DFT results

| Formula | Space group | Case | Method | Remark | Result |
|---|---|---|---|---|---|
| NiSe | Fm-3m | - | GGA-PBE | - | near-Fermi-level density of states (DOS, window half-width ≈ 0.2 eV) 0.779 states/eV per atom; mean Fermi velocity ⟨vF⟩ 6.690 10⁵ m/s |
| MgCdZn2O4 | I4/mmm | - | DFT-LDA | - | hole effective mass mh* harmonically averaged over directions 0.650 m_0; energy per atom referenced to the P4/mmm atomic arrangement -1.285 meV atom⁻¹ |
| C40 tungsten silicide | - | (0001) in-plane biaxial strain of -1.5% | GGA-PBE | - | strain perpendicular to the (0001) plane 1.099 % |
| cubic Al3YN4 | Pm-3m, no. 221 | - | HSE06 hybrid DFT | - | computed energy band gap 2.95 eV |
| SnSi5 | P3m1 | +1.2% biaxial strain in the (0001) plane | PET-OMAD-S (machine-learned potential) | - | volume per atom 22.5 Å3/atom |
| orthorhombic TaGa | Pmmn, no. 59 | at the lattice parameters of TiTa | revPBE | - | computed energy band gap 0.00 eV |
| alpha-dimagnesium silicate | - | uniaxially strained by +1.5% along [100] | r2SCAN meta-GGA | - | electron band mass 0.42 m_0 |
| monoclinic ordered Mg0.5Zn0.5O | C2/m, no. 12 | (001) in-plane biaxial strain of +3% | GGA-PBEsol | - | lattice parameter a 10.25 angstrom; lattice parameter b 3.092 angstrom; lattice constant c 5.093 angstrom; ρ_calc 5.109 g/cm^3; mean nearest-neighbor separation 2.068 angstrom; distance from magnesium to the closest atom in its first coordination shell 2.062 angstrom |
| rutile-type CaBr2 | P42/mnm | -2% uniaxial strain along [110] | rSCAN | - | electron band mass 0.72 m_0 |
| hexagonal HfBe5 | P6/mmm, no. 191 | - | MACE-MPA-0 (machine-learned potential) | - | volume per atom 10.2 Å3/atom |
| monoclinic AlB7N8 | Cm, no. 8 | - | PBE0@PBE | - | computed Eg (direct) 5.984 eV |
| monoclinic VGaY2O7 | Cm, no. 8 | uniaxially strained by -2.25% along [010] | GGA-PBEsol | doubtful | electron band mass 3.68 m_0 |
| monoclinic Si5Ge7 | Cm, no. 8 | - | GFN1-xTB (tight binding) | - | bulk modulus 77 GPa |
| PtPdVSi | Pmc21 | - | GGA-PBE | - | near-Fermi-level density of states (DOS, window half-width ≈ 0.2 eV) 0.815 states/eV per atom; spin polarization near EF 29.54 %; highest spin moment of any atom 1.076 Bohr magnetons |
| trigonal ordered Ga0.5Al0.5N | P3m1, no. 156 | P3m1 atomic arrangement with 12% mixed pairs | GGA-PBEsol | - | heat of formation -1.07 eV atom⁻¹ |
| NiSi2 | Fm-3m | - | r2SCAN meta-GGA | - | elastic stiffness c44 88.42 GPa |